An O atom (bonded to 3 Ga; 3.16 Å from the defect) at an O vacancy with two H 3.5 and 4.1 Å away (charge 0; as two H on metals; the missing O was bonded to 1 In and 2 Ga; the metals nearest to the vacant site are Ga at 2.0 Å, In at 2.0 Å, Ga at 2.3 Å, In at 3.0 Å and In at 3.5 Å) in amorphous oxide of In and Ga in the atomic ratio 1:2 was studied in r2SCAN (remark: such values missed their lab check; a learned potential made the glass), where its ¹⁷O quadrupole coupling C_Q (eQV_zz/h) equals 3.75 MHz and its quadrupolar asymmetry equals 0.48. An O atom (bonded to 2 In and 1 Ga; 3.00 Å from the defect) at an O vacancy holding one H (charge -1; as H on metal; the missing O was bonded to 2 In and 1 Ga; nearest metals In at 1.9 Å, In at 2.1 Å, Ga at 2.4 Å, Ga at 3.3 Å and Ga at 3.4 Å) in amorphous InGaZnO_x (In/Ga/Zn molar ratio 3/2/1) was studied in r2SCAN (remark: such values missed their lab check; a learned potential made the glass; it may ionize in a larger cell; metals trap two of the electrons, and in HSE06 such forms are almost never as stable as charge +1), where its ¹⁷O quadrupole coupling C_Q (eQV_zz/h) equals 5.22 MHz and its quadrupolar asymmetry equals 0.18. An O atom (bonded to 2 In and 1 Ga at 1.86 to 2.15 Å) in amorphous oxide of In and Ga in the atomic ratio 2:1 (quenched, defect-free, sample ID 3) was studied in LAK on r2SCAN geometries (remark: such values missed their lab check; a learned potential made the glass), where its ¹⁷O quadrupole coupling C_Q (eQV_zz/h) equals 5.79 MHz.